CoIrTi<sub>2</sub> (space group R-3m, no. 166)
functional: vdW-DF
density of states within about 0.4 eV of the Fermi energy: 0.855 states/eV per atom
maximum site-projected spin moment: 1.086 Bohr magnetons